{"compound": "TaCu2TlS4", "space_group": "Pm", "system": "niobium-for-tantalum substitution (Nb_Ta), 1 out of 4", "method": "DFT (r2SCAN)", "lattice parameter a [angstrom]": 5.520, "cell length b [angstrom]": 7.413, "c [angstrom]": 9.597, "average of the 4 shortest interatomic distances from the doping site [angstrom]": 2.306, "change in cell volume per atom [%]": -0.043}
{"compound": "Ga6InAs7", "space_group": "Cm", "method": "DFT (r2SCAN)", "lattice parameter a [angstrom]": 7.016, "cell length b [angstrom]": 4.053, "c [angstrom]": 23.31}
{"compound": "GeSi13", "space_group": "Cm", "system": "gallium-for-silicon substitution (Ga_Si) (site 7 of 7), 1 out of 65", "method": "DFT (r2SCAN)", "lattice parameter a [angstrom]": 6.687, "cell length b [angstrom]": 27.05, "c [angstrom]": 3.855, "average of the 4 shortest interatomic distances from the doping site [angstrom]": 2.399, "change in cell volume per atom [%]": 0.169}
{"compound": "Cu3W4YO12", "space_group": "Im-3", "method": "DFT (r2SCAN)", "lattice parameter a [angstrom]": 7.576, "theoretical density [g/cm^3]": 9.218, "nearest-neighbor distance averaged over all atoms [angstrom]": 2.033, "average bond length from W to its 6 closest atoms [angstrom]": 1.981}
{"compound": "Ni2La5Sb", "space_group": "Fmmm", "system": "tin-for-antimony substitution (Sn_Sb), 1 out of 4", "method": "DFT-PBEsol", "lattice parameter a [angstrom]": 11.26, "cell length b [angstrom]": 11.28, "c [angstrom]": 13.49, "average of the 10 shortest interatomic distances from the doping site [angstrom]": 3.363, "change in cell volume per atom [%]": 0.113}
{"compound": "WSTe", "system": "two-dimensional structure", "method": "hybrid DFT (HSE06)", "lattice parameter a [angstrom]": 3.341, "cell length b [angstrom]": 5.740, "vertical distance between the top and bottom atoms [angstrom]": 3.685}
{"compound": "SrIrCoO6", "space_group": "P312", "method": "DFT-PBEsol", "lattice parameter a [angstrom]": 5.050, "c [angstrom]": 5.222, "theoretical density [g/cm^3]": 6.259, "nearest-neighbor distance averaged over all atoms [angstrom]": 1.927, "shortest interatomic contact [angstrom]": 1.846}
{"compound": "Zn4Mg7Ca3", "space_group": "C2/m", "method": "DFT (r2SCAN)", "lattice parameter a [angstrom]": 16.79, "cell length b [angstrom]": 4.457, "c [angstrom]": 10.66}
{"compound": "Ag3Ga2Al6", "space_group": "R-3m", "system": "In substituting for Al (next to 9 Al and 3 Ga), 1 in 24", "method": "DFT (r2SCAN)", "lattice parameter a [angstrom]": 2.939, "c [angstrom]": 73.54, "average of the 12 shortest interatomic distances from the doping site [angstrom]": 2.935, "change in cell volume per atom [%]": 1.442}
{"compound": "Pt3B", "space_group": "P2221", "system": "nitrogen-for-boron substitution (N_B), 1 out of 8", "method": "DFT (r2SCAN)", "lattice parameter a [angstrom]": 3.829, "cell length b [angstrom]": 7.250, "c [angstrom]": 3.975, "average of the 6 shortest interatomic distances from the doping site [angstrom]": 2.164, "change in cell volume per atom [%]": 0.096}
{"compound": "L12 Pd3Ti", "system": "cobalt-for-titanium substitution (Co_Ti), 1 out of 8", "method": "DFT (r2SCAN)", "lattice parameter a [angstrom]": 3.894, "average of the 12 shortest interatomic distances from the doping site [angstrom]": 2.765, "change in cell volume per atom [%]": -0.345}
{"compound": "Al14GeP10Sb5", "space_group": "C2", "method": "DFT (r2SCAN)", "lattice parameter a [angstrom]": 12.73, "cell length b [angstrom]": 17.08, "c [angstrom]": 9.015}
{"compound": "YLiPo2", "space_group": "R-3m", "method": "hybrid DFT (HSE06)", "lattice parameter a [angstrom]": 4.427, "c [angstrom]": 21.67, "theoretical density [g/cm^3]": 6.958, "nearest-neighbor distance averaged over all atoms [angstrom]": 3.114, "shortest interatomic contact [angstrom]": 3.099}
{"compound": "ZrCuGa", "space_group": "F-43m", "system": "Sc substituting for Zr, 1 in 8", "method": "DFT (r2SCAN)", "lattice parameter a [angstrom]": 5.960, "average of the 4 shortest interatomic distances from the doping site [angstrom]": 2.578, "change in cell volume per atom [%]": 0.194}
{"compound": "Ag3Pt", "space_group": "I4/mmm", "method": "DFT (r2SCAN)", "lattice parameter a [angstrom]": 4.083, "c [angstrom]": 7.987, "theoretical density [g/cm^3]": 12.93, "nearest-neighbor distance averaged over all atoms [angstrom]": 2.856, "shortest interatomic contact [angstrom]": 2.856}
{"compound": "Al8V4Sc", "space_group": "I4/mmm", "method": "DFT (r2SCAN)", "lattice parameter a [angstrom]": 8.959, "c [angstrom]": 5.208}
{"compound": "Ti2CF2", "space_group": "P-3m1", "method": "r2SCAN+D3(BJ)", "lattice parameter a [angstrom]": 3.040, "c [angstrom]": 6.898, "theoretical density [g/cm^3]": 4.383, "nearest-neighbor distance averaged over all atoms [angstrom]": 2.111, "average bond length from C to its 6 closest atoms [angstrom]": 2.090}
{"compound": "Ta2NaKO6", "space_group": "Fm-3m", "system": "calcium-for-sodium substitution (Ca_Na), 1 out of 4", "method": "DFT (r2SCAN)", "lattice parameter a [angstrom]": 7.946, "average of the 12 shortest interatomic distances from the doping site [angstrom]": 2.756, "change in cell volume per atom [%]": 0.376}
{"compound": "zincblende indium nitride", "observed": "a = 5 Å (zincblende, 298 K)", "method": "DFT (r2SCAN)", "lattice parameter a [angstrom]": 5.000}
{"compound": "Al2Cu2CoPtTa2", "space_group": "P-4m2", "method": "DFT (r2SCAN)", "lattice parameter a [angstrom]": 4.260, "c [angstrom]": 6.208, "theoretical density [g/cm^3]": 11.75, "nearest-neighbor distance averaged over all atoms [angstrom]": 2.605, "average bond length from Co to its 8 closest atoms [angstrom]": 2.590}
{"compound": "Al2Rh4FeMg", "space_group": "P4/mmm", "system": "gallium-for-aluminum substitution (Ga_Al) (site 1 of 2), 1 out of 8", "method": "DFT (r2SCAN)", "lattice parameter a [angstrom]": 4.244, "c [angstrom]": 6.006, "average of the 8 shortest interatomic distances from the doping site [angstrom]": 2.583, "change in cell volume per atom [%]": 0.114}
{"compound": "ytterbium nickel borocarbide (YbNi2B2C)", "space_group": "I4/mmm", "observed": "a = 3.483 Å (298 K)", "method": "DFT (r2SCAN)", "lattice parameter a [angstrom]": 3.496, "c [angstrom]": 10.35}
{"compound": "InAl2As3", "space_group": "P1", "system": "P substituting for As (site 6 of 6), 1 in 12", "method": "DFT (r2SCAN)", "lattice parameter a [angstrom]": 4.101, "cell length b [angstrom]": 7.106, "c [angstrom]": 10.85, "average of the 4 shortest interatomic distances from the doping site [angstrom]": 2.488, "change in cell volume per atom [%]": -0.888}
{"compound": "MgSnIn4S8", "space_group": "R3m", "system": "Si substituting for In (4-fold site), 1 in 8", "method": "DFT (r2SCAN)", "lattice parameter a [angstrom]": 7.769, "c [angstrom]": 18.85, "average of the 4 shortest interatomic distances from the doping site [angstrom]": 2.162, "change in cell volume per atom [%]": -1.133}